Computed values

crystal; space group; functional; result
K(H3PO4)(H2PO4); P21/c; r²SCAN; "H–O nearest-neighbor distance 1.00 angstrom; P–O nearest-neighbor distance 1.51 angstrom; K–O nearest-neighbor distance 2.72 angstrom"
cubic Au1 In1 Zn1; F-43m; r²SCAN; "Au–In nearest-neighbor distance 2.73 angstrom; Au–Zn nearest-neighbor distance 2.73 angstrom"
rhombohedral F12 Mg3 Nb1 Rb2; R-3m; HSE06; calculated VBM–CBM gap 2.62 eV
monoclinic Ba3 Bi2 Pd4; C2/m; r²SCAN+rVV10; "Im ε_inter at ħω = 3 eV 9.4; Im ε_inter at ħω = 5 eV 7.0"
monoclinic Ag2 Cr1 S6 V2; C2/m; r²SCAN; "average QTAIM charge of Ag 0.39 e; average QTAIM charge of Cr 1.37 e; average QTAIM charge of V 1.57 e; average QTAIM charge of S -0.88 e"
Ni5B3; I4/mcm; r²SCAN; compression modulus 271 GPa
rhombohedral In3 Mn1 O6; R-3; r²SCAN+U; ΔHf -1.91 eV/atom
monoclinic Au2 Ga5 Sr1; C2/m; r²SCAN; "shear modulus 27.6 GPa; Young modulus 73.0 GPa; Poisson ratio 0.32; density 8.59 g/cm^3; K 65.8 GPa; A^U 0.74"